Calculations on CH3CH2C(O)CHCHCHCH* dissociation to CH3CH2C(O)CHCHCCH* + H* at the (110) surface of molybdenum with r²SCAN+rVV10//rev-vdW-DF2 (remark: not checked against measurements) yield a ΔE_rxn (species adsorbed separately) of -0.69 eV.